Calculated properties

crystal  symmetry  system  method  remark  result
the gas-phase protolysis Ti(CH3)Cl3 + HCOOH → Ti(HCOO)(CH3)Cl2 + HCl  -  -  CCSD(T)//ωB97X-D3(BJ)  the same calculation in ωB97M-V missed its lab check on transition metals' reaction enthalpies  H(products) − H(reactants) at 298 K 10.8 kJ/mol
hexagonal ruthenium  P63/mmc  C-Cl pair, with C interstitial and Cl substituting off-center for Ru,, 96-site supercell, C–Cl distance 3.51 Å, no shared host neighbors, C coordinated by 6 Ru and Cl by 3 Ru  RPBE on rescaled r²SCAN geometries  not checked against measurements; may include binding to the vacancy beside Cl; the interaction reaches far, so further shells and periodic images may matter  Eb (positive if bound) 0.228 eV